* Al(111) with adsorbed O2 and no other surface species or termination layer, coverage 0.91 per nm², reacted: split into 2 × O (on Al), 1 O-O bond opened: RPBE shortest bond from adsorbate O to surface Al 1.86 Å